First-principles data

Within r²SCAN, H5AsP2O10 (P-1) (remark: doubtful: it includes the strain energy of another functional's geometry) is found to have a formation energy from the elements of -1.62 eV per atom.
Within AM05, Cd2SSe (#160) is found to have a formation energy from the elements of -0.58 eV per atom.